We ran r2SCAN on V4SiSe8 (F-43m) and found that its log moment slope with log volume is 0.88 and its hydrostatic bulk modulus is 56.3 GPa.
We ran r2SCAN on La5Cu5O13 (P4/m) and found that its log moment slope with log volume is 0.13 and its hydrostatic bulk modulus is 159 GPa.
When BaFe2P2 (I4/mmm) is calculated with r2SCAN, the log moment slope with log volume is 1.02 and the hydrostatic bulk modulus is 62.9 GPa.
When Co3Ni2 (R-3m) is calculated with r2SCAN, the log moment slope with log volume is 0.45 and the hydrostatic bulk modulus is 225 GPa.
When ZrBe (Cmcm) is calculated with r2SCAN, the log moment slope with log volume is 0.25 and the hydrostatic bulk modulus is 108 GPa.
We ran r2SCAN on Ti3Co4Sn (P4/mmm) and found that its log moment slope with log volume is 1.75 and its hydrostatic bulk modulus is 165 GPa.
We ran r2SCAN on Y3CoGa3Si2 (P-62m) and found that its log moment slope with log volume is 12.9 and its hydrostatic bulk modulus is 91.1 GPa.
We ran r2SCAN on Y7Cu2Te2 (Imm2) and found that its log moment slope with log volume is -0.35 and its hydrostatic bulk modulus is 60.1 GPa.